First-principles data

a-Ge41Te31As20Sn8 | r2SCAN+rVV10 (remark: a learned potential made the glass; its conductivities tend to be high) | minimum thermal conductivity κ_min at 300 K from the Cahill model: 0.35 W/(m K) | Cahill–Pohl κ_min(T → ∞): 0.36 W/(m K) | longitudinal sound velocity: 2.88 km s⁻¹ | shear wave speed: 1.59 km s⁻¹
a-Se73Ge16As11 | r2SCAN+rVV10 (remark: a learned potential made the glass; this method failed its lab check; its conductivities tend to be low) | thermal conductivity (Allen-Feldman, 600 K): 0.140 W/(m K)
a-Si0.51Ca0.49O0.99N0.35 | r2SCAN+rVV10 (remark: a learned potential made the glass) | mass density ρm: 2.90 g/cm³
W78Co13Mo9 metallic glass | r²SCAN (remark: a learned potential made the glass) | dens.: 16.962 g/cm³ | average number of nearest neighbors per atom: 12.733 | average bond length d_avg: 2.837 Å | energy of formation ΔEf: 0.392 eV/atom